First-principles data

A V_Ge^0 center in Ge2MoSi6W3 [C2/m] (36-atom simulation cell) was studied in r²SCAN, where its mean outward relaxation of the nearest neighbours around the defect equals -0.045 angstrom and its maximum host-atom displacement equals 0.174 angstrom.

Within r²SCAN, a neutral Cd vacancy in CdZnO2 [I-42d] (32-atom cell) is found to have a mean outward relaxation of the nearest neighbours around the defect of 0.205 angstrom and a maximum host-atom displacement of 0.213 angstrom.

Within r²SCAN, a neutral Li-on-Sc antisite in LiScNiSi [F-43m] (32-atom cell) is found to have a mean outward relaxation of the nearest neighbours around the defect of -0.124 angstrom and a maximum host-atom displacement of 0.266 angstrom.

Within r²SCAN+rVV10, a Se_Ta^0 center (next to 6 Se) in Se3TaTeW [P3m1] (36-atom simulation cell) is found to have a mean outward relaxation of the nearest neighbours around the defect of 0.173 angstrom and a maximum host-atom displacement of 0.211 angstrom.

A neutral Ni-on-Al antisite (next to 6 Al, 6 Ni and 2 Rh) in RhNi4CuAl6 [Amm2] (24-atom cell) was studied in r²SCAN, where its mean outward relaxation of the nearest neighbours around the defect equals -0.003 angstrom and its maximum host-atom displacement equals 0.079 angstrom.

A neutral Mg vacancy (site 1 of 2) in Mg2HgZn2S5 [Cm] (30-atom cell) was studied in GGA-PBEsol, where its mean outward relaxation of the nearest neighbours around the defect equals -0.124 angstrom and its maximum host-atom displacement equals 0.169 angstrom.

Within r²SCAN, a V_Rb^0 center in CuRb2S4Ta [Fddd] (32-atom simulation cell) is found to have a mean outward relaxation of the nearest neighbours around the defect of 0.054 angstrom and a maximum host-atom displacement of 0.172 angstrom.

A neutral W vacancy (next to 7 Nb and 1 W) in Nb13W3 [Amm2] (32-atom cell) was studied in r²SCAN, where its mean outward relaxation of the nearest neighbours around the defect equals -0.087 angstrom and its maximum host-atom displacement equals 0.115 angstrom.

Within r²SCAN, a V_Yb^0 center in C15b-type Cu4InYb (24-atom simulation cell) is found to have a mean outward relaxation of the nearest neighbours around the defect of -0.065 angstrom and a maximum host-atom displacement of 0.290 angstrom.

Within r²SCAN, a neutral In vacancy (site 2 of 4) in In6P5As [Pmm2] (24-atom cell) is found to have a mean outward relaxation of the nearest neighbours around the defect of -0.149 angstrom and a maximum host-atom displacement of 0.202 angstrom.

Within r²SCAN, a neutral Se-on-Te antisite (site 2 of 2) in Sn4SeTe3 [Cmmm] (32-atom cell) is found to have a mean outward relaxation of the nearest neighbours around the defect of -0.093 angstrom and a maximum host-atom displacement of 0.164 angstrom.

A V_Rb^0 center in CdPbRb2 [Cmcm] (32-atom simulation cell) was studied in r²SCAN, where its mean outward relaxation of the nearest neighbours around the defect equals -0.060 angstrom and its maximum host-atom displacement equals 0.736 angstrom.

Within r²SCAN, a V_Sc^0 center in AgIrSc2 [Fm-3m] (32-atom simulation cell) is found to have a mean outward relaxation of the nearest neighbours around the defect of 0.002 angstrom and a maximum host-atom displacement of 0.101 angstrom.

A Mo_W^0 center (site 1 of 2) in MoNbTe8W2 [P3m1] (36-atom simulation cell) was studied in r²SCAN+rVV10, where its mean outward relaxation of the nearest neighbours around the defect equals -0.001 angstrom and its maximum host-atom displacement equals 0.010 angstrom.

Within r²SCAN, a V_Sc^0 center (4-fold site) in SbSc5Si2 [Fmmm] (32-atom simulation cell) is found to have a mean outward relaxation of the nearest neighbours around the defect of 0.119 angstrom and a maximum host-atom displacement of 0.136 angstrom.

A V_Mg^0 center in AlAu2Mg3Y3 [P-62m] (27-atom simulation cell) was studied in r²SCAN, where its mean outward relaxation of the nearest neighbours around the defect equals -0.245 angstrom and its maximum host-atom displacement equals 2.600 angstrom.